[r2SCAN+rVV10] TlPbSe2 (space group Pmmn, no. 59): formation energy = -0.49 eV/atom
[r²SCAN] NdFe4B4 (space group P42/n, no. 86): formation energy = -0.30 eV/atom
[r²SCAN] CaGaN (space group P4/nmm, no. 129): formation energy = -0.86 eV/atom
[r²SCAN] Li2Pt2H5 (space group Imma, no. 74): formation energy = -0.37 eV/atom